Computed values

DFT (r2SCAN) run on BiOSe in #139, neutral V_Bi center, under bismuth-rich conditions finished: defect formation energy = 2.56 eV
DFT (r2SCAN) run on LaCu2Si2 in I4/mmm, neutral La vacancy, La-rich finished: defect formation energy = 5.11 eV
DFT (r2SCAN) run on LaPt2Si2 in #129, neutral V_Pt center, under Pt-rich growth conditions, 2a site at x = 0.75, y = 0.25, z = 0 finished: defect formation energy = 1.88 eV
DFT (r2SCAN) run on EuPdCd in #62, neutral V_Cd center, under cadmium-rich conditions finished: defect formation energy = 1.49 eV
DFT (r2SCAN) run on Cu2ZnO4 in Fd-3m, neutral O vacancy, O-rich finished: defect formation energy = 1.69 eV
DFT (r2SCAN) run on Sc2Se3 in Fddd, neutral Se vacancy, site 16e at 0.37 0.12 0.12, Se-rich finished: defect formation energy = 3.55 eV
DFT (r2SCAN) run on YAg2 in #139, neutral V_Y center, under yttrium-rich conditions finished: defect formation energy = 2.69 eV
DFT (r2SCAN) run on Mg2VO3(PO4) in #8, neutral Va_Mg center, under magnesium-rich conditions finished: defect formation energy = 10.14 eV